{"formula": "xenotime-type LuAsO4", "case": "at T = 600 K", "xc": "r²SCAN", "lattice thermal conductivity (a) [W/(m K)]": 4.8, "lattice thermal conductivity (b) [W/(m K)]": 4.8, "lattice thermal conductivity (c) [W/(m K)]": 6.0}